Compound & System & Functional & Remark & QCC C_Q for Zn-67 [MHz] & Asymmetry parameter η of the electric field gradient tensor \\
\hline
low-density non-crystalline InGaZnO$_{4}$ (mass density 5.24 g/cm³) & Zn atom (bonded to 4 O at 1.92 to 2.09 Å), defect-free, quenched sample 3 & DFT (r2SCAN) & such values missed their lab check; a learned potential made the glass & -20.9 & 0.86 \\